First-principles data

| Compound | Space group | Theory | Remark | net magnetic moment μ [μB/atom] |
|---|---|---|---|---|
| NH4PbCl3 | No. 62 | r²SCAN+rVV10 | - | 0.00 |
| Be15VS16 | R3m | r²SCAN | the magnetic order is undecided | 0.09 |
| NbTi3As2 | No. 107 | r²SCAN | - | 0.00 |
| Hg2CaSe2S | No. 36 | r²SCAN+rVV10 | - | 0.00 |
| Ag2Tl2GeTe4 | No. 72 | r²SCAN+rVV10 | - | 0.00 |
| ordered Hg0.25Zn0.75Te | No. 215 | r²SCAN+rVV10 | - | 0.00 |
| Pt2Li | No. 227 | r²SCAN | - | 0.00 |
| GaAg4 | No. 87 | r²SCAN+rVV10 | - | 0.00 |